BaNi3V2O10H2 (space group R-3m) was studied in r2SCAN+U, where its calculated density equals 4.60 g/cc and its energy above the lowest-energy combination of other phases equals -14 meV/atom.